DFT (r2SCAN) run on CaZnSbF in P4/nmm finished: ΔHf = -1.9 eV per atom
DFT (r2SCAN) run on NiAu2Zn3 in P4/mmm finished: ΔHf = -0.2 eV per atom
r2SCAN+rVV10 run on Rb2SrMgI6 in R-3 finished: ΔHf = -1.6 eV per atom
DFT (r2SCAN) run on LiAcTh2N4 in Cmcm finished: ΔHf = -1.6 eV per atom